DFT results

Q: What does r2SCAN+rVV10 give for V adatom on free-standing 1H-MoS<sub>2</sub> monolayer with a Mo monovacancy (at its landing site) (remark: this method missed its lab check)?
A: The magnitude of z relative to the sheet midplane is 2.11 angstrom.

Task: estimate the r2SCAN+rVV10 result for one He atom on free-standing monolayer 1H-WSe2 with two Se vacancies, one in each face and as close as they can be (in its physisorption well).
Answer: separation from the middle plane of the host sheet 3.99 angstrom, lateral dist. to defect center 0.04 angstrom, QTAIM charge of He -0.01 e, closest He···W contact distance between guest and sheet 4.30 angstrom, closest He···Se contact distance between guest and sheet 3.91 angstrom and largest shift in position of a sheet atom 0.00 angstrom

Q: What does r2SCAN+rVV10 give for one K atom on free-standing single-layer 1H-MoS<sub>2</sub> with a lone substitutional Re on one Mo position (at its landing site) (remark: this method missed its lab check)?
A: The magnitude of z relative to the sheet midplane is 4.03 angstrom.

Task: estimate the rev-vdW-DF2 result for one Zn atom on free-standing monolayer 1H-TaS2 with two S vacancies, one in each face and as close as they can be (where it lands) (remark: the same calculation in r2SCAN+rVV10 missed its lab check).
Answer: magnitude of z relative to the sheet midplane 2.07 angstrom

Task: estimate the r2SCAN+rVV10 result for Ir adatom on free-standing 1H-WS<sub>2</sub> monolayer with a W monovacancy (at its landing site) (remark: this method missed its lab check).
Answer: magnitude of z relative to the sheet midplane 0.25 angstrom

Q: What does r2SCAN+rVV10 give for one Re atom on free-standing graphene with a divacancy whose 4 rim atoms are replaced by O (where it lands) (remark: this method missed its lab check)?
A: The magnitude of z relative to the sheet midplane is 0.39 angstrom.

Task: estimate the r2SCAN+rVV10 result for single Au adatom on a free-standing pristine 1T-ZrS<sub>2</sub> monolayer (at its landing site) (remark: this method missed its lab check).
Answer: magnitude of z relative to the sheet midplane 1.99 angstrom

Task: estimate the r2SCAN+rVV10 result for one He atom on free-standing monolayer h-BN with a four-atom hole (one N and its three neighbours) whose 6 rim atoms each carry one H (physically adsorbed).
Answer: separation from the middle plane of the host sheet 2.29 angstrom, lateral dist. to defect center 0.93 angstrom, QTAIM charge of He -0.01 e, closest He···H contact distance between guest and sheet 2.56 angstrom, closest He···N contact distance between guest and sheet 3.33 angstrom and largest shift in position of a sheet atom 0.02 angstrom

Task: estimate the r2SCAN+rVV10 result for Al single atom on free-standing 1L h-BN with a four-atom vacancy cluster (one N plus three neighbours) terminated by 6 H, one per rim atom (at the transition state for crossing the sheet).
Answer: magnitude of z relative to the sheet midplane 0.00 angstrom, QTAIM charge of Al 0.33 e, Hirshfeld moment on Al 0.61 μ_B, net magnetic moment (spin) 1 μ_B, minimum Al–N distance 2.20 angstrom and deformation energy of the sheet 0.97 eV

Task: estimate the r2SCAN+rVV10 result for one Mo atom on free-standing graphene with a divacancy whose 4 rim atoms are replaced by N (where it lands) (remark: this method missed its lab check).
Answer: magnitude of z relative to the sheet midplane 0.70 angstrom

Q: What does r2SCAN+rVV10 give for one Ir atom adsorbed on free-standing monolayer h-BN perforated by a six-atom (one-ring) hole (at its landing site) (remark: this method missed its lab check)?
A: The magnitude of z relative to the sheet midplane is 0.00 angstrom.

Task: estimate the r2SCAN+rVV10 result for lone sodium atom on a free-standing one-layer 1T-TiS<sub>2</sub> membrane with two S vacancies, one in each face and as near each other as possible (at its landing site) (remark: this method missed its lab check).
Answer: magnitude of z relative to the sheet midplane 2.86 angstrom

Q: What does r2SCAN+rVV10 give for one Pt atom adsorbed on free-standing monolayer h-BN perforated by a six-atom (one-ring) hole (at its landing site) (remark: this method missed its lab check)?
A: The magnitude of z relative to the sheet midplane is 0.01 angstrom.

Q: What does r2SCAN+rVV10 give for Cu adatom on free-standing 1H-MoS<sub>2</sub> monolayer with a θ = 21.8° 5-7 tilt GB featuring Mo-Mo bonds (at its landing site) (remark: this method missed its lab check)?
A: The magnitude of z relative to the sheet midplane is 1.41 angstrom.

Q: What does r2SCAN+rVV10 give for Sr single atom on freestanding graphene with a V<sub>6</sub> hole (one C6 ring removed) edged by 6 substitutional O atoms (at its landing site) (remark: this method missed its lab check)?
A: The magnitude of z relative to the sheet midplane is 0.01 angstrom.

Q: What does r2SCAN+rVV10 give for single Ru adatom on a free-standing pristine 1T-TiS<sub>2</sub> monolayer (at the transition state for crossing the sheet)?
A: The magnitude of z relative to the sheet midplane is 0.43 angstrom, the QTAIM charge of Ru is 0.23 e, the Hirshfeld moment on Ru is 0.39 μ_B, the net magnetic moment (spin) is 0 μ_B, the minimum Ru–S distance is 2.26 angstrom and the minimum Ru–Ti distance is 2.43 angstrom.

Task: estimate the r2SCAN+rVV10 result for one Sb atom on defect-free freestanding single-layer 1H-WS<sub>2</sub> (at its landing site) (remark: this method missed its lab check).
Answer: magnitude of z relative to the sheet midplane 4.70 angstrom

Task: estimate the r2SCAN+rVV10 result for a single Se atom on a pristine freestanding h-BN monolayer (landing-site geometry).
Answer: separation from the middle plane of the host sheet 2.16 angstrom, QTAIM charge of Se -0.20 e, magnetic moment in the PAW sphere of Se 0.00 μB, closest Se···N contact distance between guest and sheet 2.04 angstrom, largest shift in position of a sheet atom 0.34 angstrom and net spin moment 0.00 μ_B

Q: What does r2SCAN+rVV10 give for one Na atom on free-standing monolayer 1H-MoSe2 with one Mo vacancy (at its deepest site)?
A: The magnitude of z relative to the sheet midplane is 0.00 angstrom, the QTAIM charge of Na is 0.81 e, the Hirshfeld moment on Na is 0.01 μ_B, the net magnetic moment (spin) is 1 μ_B, the minimum Na–Se distance is 2.71 angstrom and the minimum Na–Mo distance is 3.37 angstrom.

Task: estimate the r2SCAN+rVV10 result for lone Co atom on a substrate-free pristine hexagonal bilayer SiO<sub>2</sub> membrane (at the site with the largest binding energy).
Answer: magnitude of z relative to the sheet midplane 0.00 angstrom, QTAIM charge of Co 0.15 e, Hirshfeld moment on Co 2.54 μ_B, net magnetic moment (spin) 3 μ_B, minimum Co–O distance 2.52 angstrom and minimum Co–Si distance 3.06 angstrom

Q: What does r2SCAN+rVV10 give for Na single atom on freestanding graphene with a V<sub>6</sub> hole (one C6 ring removed) edged by 6 substitutional O atoms (at its landing site) (remark: this method missed its lab check)?
A: The magnitude of z relative to the sheet midplane is 0.00 angstrom.

Task: estimate the r2SCAN+rVV10 result for single Sr atom on unsupported 1H-phase MoS<sub>2</sub> monolayer with a pore left by removing one Mo and its full shell of six S (at the transition state for crossing the sheet).
Answer: magnitude of z relative to the sheet midplane 0.00 angstrom, QTAIM charge of Sr 1.28 e, Hirshfeld moment on Sr 0.23 μ_B, net magnetic moment (spin) 4 μ_B, minimum Sr–Mo distance 3.09 angstrom and deformation energy of the sheet 0.15 eV

Task: estimate the r2SCAN+rVV10 result for single V atom on free-standing graphene with a C monovacancy (at the transition state for crossing the sheet).
Answer: magnitude of z relative to the sheet midplane 0.26 angstrom, QTAIM charge of V 1.48 e, Hirshfeld moment on V 0.94 μ_B, net magnetic moment (spin) 1 μ_B, minimum V–C distance 1.79 angstrom and deformation energy of the sheet 2.76 eV

Q: What does r2SCAN+rVV10 give for Cd adatom on free-standing 1H-MoSe<sub>2</sub> monolayer with a Mo monovacancy (at its landing site) (remark: this method missed its lab check)?
A: The magnitude of z relative to the sheet midplane is 0.00 angstrom.

Task: estimate the r2SCAN+rVV10 result for single K atom on free-standing graphene with a C monovacancy (at the transition state for crossing the sheet).
Answer: magnitude of z relative to the sheet midplane 0.15 angstrom, QTAIM charge of K 0.74 e, Hirshfeld moment on K 0.12 μ_B, net magnetic moment (spin) 1 μ_B, minimum K–C distance 2.10 angstrom and deformation energy of the sheet 5.49 eV

Task: estimate the r2SCAN+rVV10 result for one Ni atom on free-standing monolayer 1H-MoS2 with a 21.8° tilt boundary of pentagons and heptagons, with Mo-Mo bonds (at the transition state for passing through).
Answer: magnitude of z relative to the sheet midplane 0.30 angstrom, QTAIM charge of Ni 0.09 e, Hirshfeld moment on Ni 0.73 μ_B, net magnetic moment (spin) 2 μ_B, minimum Ni–S distance 2.21 angstrom and minimum Ni–Mo distance 2.39 angstrom

Task: estimate the r2SCAN+rVV10 result for a single Si atom on a pristine freestanding h-BN monolayer (landing-site geometry).
Answer: separation from the middle plane of the host sheet 2.27 angstrom, QTAIM charge of Si 0.10 e, magnetic moment in the PAW sphere of Si 0.51 μB, closest Si···N contact distance between guest and sheet 2.16 angstrom, largest shift in position of a sheet atom 0.30 angstrom and net spin moment 2 μ_B

Q: What does r2SCAN+rVV10 give for one Ta atom on free-standing monolayer 1H-MoS<sub>2</sub> with O substituting both S atoms of one column (at its landing site) (remark: this method missed its lab check)?
A: The magnitude of z relative to the sheet midplane is 2.22 angstrom.

Task: estimate the r2SCAN+rVV10 result for single In adatom on a free-standing pristine 1T-HfSe<sub>2</sub> monolayer (at its landing site) (remark: this method missed its lab check).
Answer: magnitude of z relative to the sheet midplane 3.59 angstrom

Task: estimate the r2SCAN+rVV10 result for single Co atom on free-standing graphene with a C monovacancy (at the transition state for crossing the sheet).
Answer: magnitude of z relative to the sheet midplane 0.19 angstrom, QTAIM charge of Co 0.50 e, Hirshfeld moment on Co 0.00 μ_B, net magnetic moment (spin) 0 μ_B, minimum Co–C distance 1.66 angstrom and deformation energy of the sheet 1.32 eV

Q: What does r2SCAN+rVV10 give for single Pd adatom on a free-standing pristine 1T-TiS<sub>2</sub> monolayer (at the transition state for crossing the sheet)?
A: The magnitude of z relative to the sheet midplane is 0.15 angstrom, the QTAIM charge of Pd is -0.05 e, the Hirshfeld moment on Pd is 0.00 μ_B, the net magnetic moment (spin) is 0 μ_B, the minimum Pd–S distance is 2.29 angstrom and the minimum Pd–Ti distance is 2.38 angstrom.

Q: What does r2SCAN+rVV10 give for single Ni atom on freestanding 1H-MoSe<sub>2</sub> monolayer with two adjacent Se column vacancies (four Se atoms missing) (at the transition state for crossing the sheet)?
A: The magnitude of z relative to the sheet midplane is 0.62 angstrom, the QTAIM charge of Ni is -0.07 e, the Hirshfeld moment on Ni is 0.00 μ_B, the net magnetic moment (spin) is 0 μ_B, the minimum Ni–Mo distance is 2.23 angstrom and the minimum Ni–Se distance is 2.41 angstrom.